First-principles data

Q: What does HSE06+D3(BJ) give for the monoclinic B3AlP2As2 (010) surface (Cm) (8.5 Å thick)?
A: The valence band maximum below the vacuum level is 5.6 eV.

Q: What does HSE06@PBE give for a (010)-oriented film of GaAl2P3 (slab thickness ca. 12 Å, Miller indices {110} in the underlying cubic lattice, As substitution at the outermost P positions)?
A: The conduction band minimum below the vacuum level is 3.9 eV.

Task: estimate the PBEsol result for a Cl_Se center (site 1 of 2) in trigonal Cd3SeTe2 (P3m1) (substitution level 1/6).
Answer: energy of substitution 0.3 eV

Task: estimate the PBEsol result for the rhombohedral ZrNbCN (11-20) surface (R3m) (8.0 Å thick).
Answer: work function Φ 3.3 eV

Q: What does AM05 give for a Cd_Li center in hexagonal Li2AuP (P63/mmc) (substitution level 1/16)?
A: The DOS near EF (about ±0.4 eV) is 0.134 states/eV per atom.

Q: What does HSE06@PBE give for the rhombohedral PbSnSSe (11-20) surface (R3m) (6.3 Å thick)?
A: The conduction band minimum below the vacuum level is 3.8 eV.

Task: estimate the r²SCAN result for a sheet of ZrSnSe4 (P2/m) (2 layers).
Answer: calculated band gap 0.0 eV

Q: What does PBE+D3(BJ) give for a Cl_S center (site 5 of 6) in trigonal W2S3Se (P3m1) (16.7% Cl doping)?
A: The lattice parameter a is 3.169 angstrom, the c lattice constant is 25.07 angstrom, the avg. dopant–NN distance (3 neighbors) is 2.586 angstrom and the volumetric strain based on volume per atom is 1.040 %.

Q: What does PBEsol give for a Mg_Ag center in cubic Na3AgIn2 (Fd-3m) (substitution level 1/4)?
A: The DOS near EF (about ±0.4 eV) is 0.348 states/eV per atom.

Q: What does PBEsol give for orthorhombic Ir2PdNi3Si3 (Amm2)?
A: The volume per atom is 12 Å³/atom.

Q: What does PET-OMat-S (machine-learned potential) give for orthorhombic TaNbAsP (Imm2) (remark: without LO-TO splitting)?
A: The maximum zone-center phonon frequency (no LO-TO splitting) is 368 cm^-1.

Q: What does LDA give for a Sb_Te center (4-fold site) in a sheet of LaTe3 (substitution level 1/24) (remark: doubtful)?
A: The work function Φ is 5.7 eV.

Task: estimate the rVV10 result for rhombohedral MgSiTe3 (R3m).
Answer: formation energy per atom -0.2 eV atom⁻¹

Q: What does PBE give for tetragonal CaBeTiPb2 (P4/nmm)?
A: The net magnetization is 0.3 Bohr magnetons per atom.

Q: What does PET-MAD-S 1.6+D3(BJ) (machine-learned potential) give for a Sb_Se center in trigonal GeSSe (P3m1) (substitution level 1/9)?
A: The energy of substitution is 0.4 eV.

Task: estimate the MACE-MPA-0+D3(BJ) (machine-learned potential) result for the rhombohedral AlH3 (11-20) surface (R-3c) (11.0 Å thick).
Answer: γ_surf 0.8 J/m2

Q: What does PBEsol give for the monoclinic Y2Sc3N5 (100) surface (C2/m) (19.0 Å thick)?
A: The valence band maximum below the vacuum level is 3.1 eV.

Q: What does LDA give for monoclinic Ni2GeSi (P21/m)?
A: The DOS near EF (about ±0.2 eV) is 0.262 states/eV per atom.

Q: What does PW91 give for the orthorhombic CdHgS2 (100) surface (Pmn21) (8.5 Å thick)?
A: The calculated Eg (direct) is 1.399 eV.

Q: What does PBEsol give for trigonal In2NP (P3m1)?
A: The lattice parameter a is 3.818 angstrom, the c lattice constant is 6.378 angstrom, the density ρ is 5.663 g/cm³, the mean distance to the closest neighbouring atom is 2.266 angstrom and the minimum interatomic distance is 2.164 angstrom.

Task: estimate the revPBE result for the rhombohedral CsRbI2 (11-20) surface (R-3m) (8.1 Å thick).
Answer: valence band maximum below the vacuum level 4.5 eV

Q: What does PBEsol give for the monoclinic CaC2-II (010) surface (4.1 Å thick)?
A: The conduction band minimum below the vacuum level is 2.6 eV.

Q: What does LDA give for the orthorhombic Ni2CuSn (001) surface (Cmcm) (8.6 Å thick)?
A: The work function Φ is 5.0 eV.

Q: What does r²SCAN give for Ti3MoSi4 (Pm)?
A: The DOS near EF (about ±0.4 eV) is 0.541 states/eV per atom.

Task: estimate the optB88-vdW result for the rhombohedral In2Ga3As5 (11-20) surface (R3m) (6.2 Å thick).
Answer: valence band maximum below the vacuum level 5.0 eV

Task: estimate the PBE result for the (11-20) surface of Al2NP (R3m) (5.2 Å film).
Answer: valence band maximum below the vacuum level 5.2 eV

Task: estimate the SevenNet-0 (machine-learned potential) result for the trigonal RhCo2 (10-10) surface (P-3m1) (11.3 Å thick).
Answer: γ_surf 2.1 J/m2

Task: estimate the r²SCAN result for a Te_P center in tetragonal LaRu2P2 (I4/mmm) (substitution level 1/10).
Answer: energy of substitution 1.7 eV

Task: estimate the PBE result for Al substituting for Si (site 2 of 5) in Si5C3Ge2 (Cm) (1 in 15).
Answer: DOS near EF (about ±0.4 eV) 0.180 states/eV per atom

Task: estimate the rev-vdW-DF2 result for a V_S^{0} center in a sheet of Ga2SeS (36-atom supercell) (remark: doubtful).
Answer: conduction band minimum below the vacuum level 5.0 eV

Q: What does rigid-ion Morse (force field) give for Zn2SnGeO6 (C2/m)?
A: The G_Hill is 79.03 GPa, the Young's modulus E in the Hill approximation is 202.7 GPa, the maximum zone-centre phonon frequency ω_max of the modelled cell is 867.1 cm^-1, the mixing enthalpy with respect to C2/m ZnSnO3 and C2/m ZnGeO3 is 8.289 meV atom⁻¹, the Poisson's ratio νH in the Hill approximation is 0.283 and the longitudinal wave velocity of the polycrystalline aggregate is 6.571 km/s.

Q: What does PBE give for the (0001) surface of Mn3Ir (P63/mmc) (4.0 Å film) (remark: doubtful)?
A: The γ_surf is 2.6 J/m2.